* YSc7N8 (R-3m): HSE06 (remark: doubtful: it includes the strain energy of another functional's geometry) E_form -2.07 eV/atom